First-principles data

Formula & Symmetry & System & experiment & Method & Remark & Calculated E_g [eV] \\
\hline
2H-SiC & P6_3mc & - & band gap 3.3 eV (2H, 298 K, indirect, approximate) & HSE06@PBE & - & 3.20 \\
rhombohedral ScTlSe2 & R-3m & - & - & AM05 & - & 0.55 \\
NaCl-type CaSe & - & - & band gap 3.85 eV (NaCl type, single crystal, 2 K, indirect, X conduction band to Γ valence band) & GW (G₀W₀@PBE) & - & 3.58 \\
tetragonal B2NP & P-4m2 & +4.5% strain along the [001] axis, no transverse cell relaxation & - & GFN1-xTB (tight binding) & - & 2.42 \\
rhombohedral AlRh & R-3m & - & - & LAK & - & 0.00 \\
tetragonal VRuN & P4/nmm & - & - & revTPSS & - & 0.00 \\
cubic antiperovskite K3OI & - & - & - & HSE06@PBE & - & 2.64 \\
rhombohedral RbO3Cl & R3m & - & - & HSE06@PBE & - & 6.86 \\
bcc Ta & - & (001)-plane biaxial strain: +1.5% & unstrained Ta (Im-3m): band gap 0 eV (a metal, no gap) & optB88-vdW & - & 0.00 \\
Sc2AlN3 & I4/mmm & - & - & DFT (PBEsol) & doubtful: the gap is so narrow that the bands may be crossed or inverted & 0.14 \\
wurtzite InN & P63mc & - & band gap 0.69 eV & PBE0 & - & 1.27 \\
hexagonal NbW2CN2 & P-6m2 & - & - & DFT (PBEsol) & - & 0.00 \\